Computed values

Calculations on an O vacancy with added NH near the interface of SiO2 on relaxed Si0.25Ge0.75(001) (a-SiO₂ side of interface 1, d = 0.0 Å) with TASK (remark: one site in one model; a metastable level in HSE06; the passivant doesn't stay bonded at the defect; its rebonding leaves an atom further out short of a bond; the same calculation in HSE06 missed its lab check) yield an E(-1/-2) − EV, with EV of Si₀.₂₅Ge₀.₇₅ of 0.32 eV.